First-principles data

According to HSE06 on r2SCAN geometries, interstitial Ti in Si-rich a-SiN:H (13 at.% H) (charge state +3, EF at midgap, averaged over the lowest-energy site of each cell) (remark: not checked against measurements; the glass is a bond-switching model; the guest binds to a flaw of the glass in some cells) has a solution energy referenced to the isolated Ti atom of -1.01 eV. At the RPBE on rescaled r2SCAN geometries level, B at a vacancy trap on the Pt sublattice of PtAl2 intermetallic (space group Fm-3m) (B coordinated by 8 Al, vacancy formation energy included, referenced to α-rhombohedral B and elemental Pt) (remark: not checked against measurements) shows a solution energy E_sol excluding zero-point energy of 2.62 eV. At the PBEsol on r2SCAN geometries level, Ti replacing Ta (Ti_Ta) in TaN (tantalum nitride) (space group P-62m) (lowest-energy inequivalent site) (remark: not checked against measurements; may not be converged with the cell's size) shows a dissolution energy of Ti with elemental bulk Ti and Ta as reference states of -1.39 eV. At the r2SCAN level, Fe replacing Pd (Fe_Pd) in Pd2Si (palladium silicide) (space group P-62m) (lowest-energy inequivalent site) (remark: not checked against measurements) shows a dissolution energy of Fe with elemental bulk Fe and Pd as reference states of 1.21 eV. At the r2SCAN level, Fe on Nb's site in NbSi2 (space group P6222) (remark: not checked against measurements) shows a dissolution energy of Fe with elemental bulk Fe and Nb as reference states of 2.41 eV. At the PBE0-D3(BJ) on r2SCAN+rVV10 geometries level, one HCl molecule in a-GeSe2 (min.-energy site, 1 cell, d(center–nearest atom) = 1.82 Å in pristine glass, min. contact d(H···Se) = 2.30 Å) (remark: not checked against measurements; a learned potential made the glass; counted from a lower form of the glass) shows an insertion energy (from the gas phase, negative when bound) of -0.46 eV. At the PBEsol on r2SCAN geometries level, Be replacing N (Be_N) in Ta4N3 (tantalum nitride) (space group I4/mmm) (NaCl-type lattice with ordered vacancies, most favourable of the nonequivalent sites) (remark: not checked against measurements) shows a solution energy of Be relative to bulk Be and N2 of 3.94 eV. At the RPBE on rescaled r2SCAN geometries level, the N interstitial (N_i) in CoSi (cobalt silicide) (space group P2_13) (N absorbed from N2 gas into its preferred site, coordinated to 2 Si and 3 Co) (remark: not checked against measurements) shows a solution energy E_sol excluding zero-point energy of 3.10 eV and a solution energy with zero-point vibrational energy (ZPVE) evaluated at the r2SCAN level of 3.15 eV.